Simulation summary

formula & case & method & remark & initial-state In 1s core-level shift (CLS) from the mean In binding energy in the defect-free film [eV] & initial-state indium 1s core-electron binding energy minus that of the same atom without the defect [eV] \\
\hline
amorphous InGaZnO4 of low density (5.53 g/cm³) & In atom (bonded to 6 O; 3.23 Å from the defect) at interstitial H (charge +1; as a hydroxyl; nearest metals In at 2.5 Å, In at 2.6 Å, Ga at 2.9 Å, In at 3.2 Å and In at 3.5 Å) & DFT (r2SCAN) & not checked against measurements; a learned potential made the glass; without the cell's charged background, about 0.2 eV higher per unit of positive charge; with the core hole its sign may differ & -0.04 & 0.08 \\
amorphous In2O3 & In atom (bonded to 6 O; 3.67 Å from the defect) at an O vacancy (charge 0; the missing O was bonded to 4 In; nearest metals In at 1.7 Å, In at 2.0 Å, In at 2.3 Å, In at 2.7 Å and In at 3.4 Å) & DFT (r2SCAN) & not checked against measurements; a learned potential made the glass; with the core hole its sign may differ & 0.07 & 0.16 \\
a-InZnO (In:Zn = 1:2) & In atom (bonded to 5 O; to 4 O without the defect; 2.99 Å from the defect) at an O vacancy (charge 0; the missing O was bonded to 1 In and 3 Zn; nearest metals Zn at 1.7 Å, Zn at 1.8 Å, In at 2.2 Å, Zn at 2.7 Å and In at 3.0 Å) & DFT (r2SCAN) & not checked against measurements; a learned potential made the glass; it may ionize in a larger cell; includes a lasting rearrangement of the glass; with the core hole its sign may differ & 0.03 & -0.12 \\
amorphous In-Ga oxide (In:Ga = 2:1) & In atom (bonded to 6 O; 2.38 Å from the defect) at interstitial H (charge -1; as a hydroxyl; nearest metals In at 2.1 Å, In at 2.4 Å, In at 2.4 Å, In at 2.7 Å and In at 2.8 Å) & DFT (r2SCAN) & not checked against measurements; a learned potential made the glass; the structure isn't a minimum in HSE06; it may ionize in a larger cell; metals trap two of the electrons, and in HSE06 such forms are almost never as stable as charge +1; without the cell's charged background, about 0.2 eV higher per unit of positive charge; with the core hole its sign may differ & -0.03 & 0.21 \\